Formula, Space group, System, Functional, Result
IrSi₂, Fm-3m, -, r²SCAN, bulk modulus 200 GPa
Ge₂Hf₂Ru, P4/mbm, -, PBEsol+DMFT, largest lasting moment of a d shell in the paramagnet 0.060 μB; largest instantaneous moment of a d shell 1.479 μB; mass enhancement of the quasiparticles 1.050
CuFe₂Zr₃, Cmmm, -, EAM (force field), volume 16 Å³ per atom
MnO₈Ti₃, R-3m, -, rev-vdW-DF2, theoretical band gap 1.6 eV
Cu₂Ga₂Sn, P-3m1, on the lattice of Rh2Ga2Sn, HSE12, density of states within about 0.2 eV of the Fermi level 0.247 states/eV per atom
As₂BIn, R3m, -, BEEF-vdW, volume 22 Å³ per atom
Ba₂PbS₄Sr, P2/m, -, r²SCAN, bulk modulus 49 GPa
AgCu₄In₄Ni₃, P3m1, -, SG4, density of states within about 0.4 eV of the Fermi level 0.459 states/eV per atom